Computed values

compound & symmetry & system & theory & remark & surface energy referenced to the bulk and molecular H$_2$ [J/m^2] \\
\hline
SnGe$_3$(100) surface & C2 & 16.7 Å slab, dangling bonds saturated with H & DFT (r2SCAN) & - & 0.364 \\
SnGe$_5$(010) surface & P2$_1$/m & 8.2 Å slab, dangling bonds saturated with H & SevenNet-0 (machine-learned potential) & - & 0.092 \\
SiSn(10$\bar{1}$0) surface & P$\bar{3}$m1 & 7.3 Å slab, dangling bonds saturated with H & DFT (LDA) & doubtful: it includes the strain energy of another functional's geometry & 0.175 \\
Ge (germanium) & P4$_2$/mnm & (001) surface, 10.0 Å slab, dangling bonds saturated with H & DFT (r2SCAN) & - & 0.147 \\